At the vdW-DF-C09 level, WAsI [Pm, no. 6] shows a density of states within about 0.4 eV of the Fermi energy of 0.509 states/eV per atom.
At the PBEsol level, Ta₃SnS₆ [P6₃/mcm, no. 193] (remark: doubtful) shows a density of states within about 0.4 eV of the Fermi energy of 0.258 states/eV per atom.
At the TPSS level, WFeCu₂Sb₂ [P4mm, no. 99] (+4.5% axial strain in the [110] direction) (remark: doubtful: the average over energy may be far from the value at the Fermi level itself, and can even change the other way) shows a density of states within about 0.4 eV of the Fermi energy of 0.709 states/eV per atom.
At the LDA level, Ti₈CN₃ [C222, no. 21] shows a density of states within about 0.4 eV of the Fermi energy of 0.513 states/eV per atom.
According to PBE, La₃Ir₈Ag [R3m, no. 160] has a density of states within about 0.4 eV of the Fermi energy of 0.756 states/eV per atom.
According to PBE, hollandite-type RbRu₄O₈ (+2.4% biaxial strain parallel to (001)) has a density of states within about 0.4 eV of the Fermi energy of 0.698 states/eV per atom.
At the PBEsol level, Co2P [Pnma] (-2.25% uniaxial strain along [001]) (remark: doubtful) shows a density of states within about 0.4 eV of the Fermi energy of 0.954 states/eV per atom.
At the r2SCAN level, ZrPdNi₂Si₄ [Pm, no. 6] ((001) biaxial strain, ε∥ = +4.5%, ε⊥ = 0) shows a density of states within about 0.4 eV of the Fermi energy of 0.438 states/eV per atom, an E(ε) − E(0) of 53.53 meV atom⁻¹ and a mean biaxial stress (tension positive) of 11.82 GPa.
According to PBE, HfZrMoN₃ [P3̄m1, no. 164] has a density of states within about 0.4 eV of the Fermi energy of 0.463 states/eV per atom.
At the vdW-DF2 level, NbSn₂ [Fddd, no. 70] (+1.2% axial strain in the [001] direction) shows a density of states within about 0.4 eV of the Fermi energy of 0.535 states/eV per atom.
At the PBEsol level, CoZnO₂ [P3m1, no. 156] (NSP calculation) shows a density of states within about 0.4 eV of the Fermi energy of 0.845 states/eV per atom and a ΔE vs. the FM-initialized calculation of 506.0 meV per Co atom.
According to r2SCAN, HfZr2NbO8 [P-4m2] (-0.75% biaxial strain in the (001) plane) (remark: doubtful: the average over energy may be far from the value at the Fermi level itself, and can even change the other way) has a density of states within about 0.4 eV of the Fermi energy of 0.254 states/eV per atom.
According to PBE, HfNb₅N₆ [P6̄m2, no. 187] has a density of states within about 0.4 eV of the Fermi energy of 0.239 states/eV per atom.
According to SCAN, NbWS4 [P-3m1] (remark: doubtful) has a density of states within about 0.4 eV of the Fermi energy of 0.340 states/eV per atom.
At the LDA level, Nb₂CN [R3̄m, no. 166] shows a density of states within about 0.4 eV of the Fermi energy of 0.324 states/eV per atom.
At the LDA level, TaNb2N3 [C2/m] shows a density of states within about 0.4 eV of the Fermi energy of 0.388 states/eV per atom.
At the LDA level, MoTe2 [P21/m] (-0.8% biaxial strain in the (001) plane) shows a density of states within about 0.4 eV of the Fermi energy of 0.373 states/eV per atom, an E(ε) − E(0) of 1.287 meV atom⁻¹ and a mean biaxial stress (tension positive) of -1.051 GPa.
According to AM05, Ni7Ge2Si2 [P3m1] has a density of states within about 0.4 eV of the Fermi energy of 0.491 states/eV per atom.
At the PBE level, Ga6NP3Sb2 [P3m1] (on the lattice of Al6NP3Sb2) (remark: doubtful) shows a density of states within about 0.4 eV of the Fermi energy of 0.086 states/eV per atom.
At the rev-vdW-DF2 level, Sn₄PtSe₁₀ [P3̄m1, no. 164] (+2% axial strain in the [112̄0] direction) shows a density of states within about 0.4 eV of the Fermi energy of 0.179 states/eV per atom, an E(ε) − E(0) of 2.519 meV atom⁻¹ and a uniaxial tensile stress (negative in compression) of 1.611 GPa.
According to PBE, Sc7CCl12 [R-3] (at 8 GPa) has a density of states within about 0.4 eV of the Fermi energy of 0.353 states/eV per atom.
At the r2SCAN level, Au₆AsPO₈ [P23, no. 195] (remark: doubtful) shows a density of states within about 0.4 eV of the Fermi energy of 0.234 states/eV per atom.
According to vdW-DF-cx, ThB₂C [R3̄m, no. 166] has a density of states within about 0.4 eV of the Fermi energy of 0.245 states/eV per atom.
According to PBE+D3(BJ), iodine [Fmmm, no. 69] (under an applied pressure of 2 GPa) has a density of states within about 0.4 eV of the Fermi energy of 0.512 states/eV per atom and a maximum phonon frequency at Γ (simulation cell) of 172.4 cm⁻¹.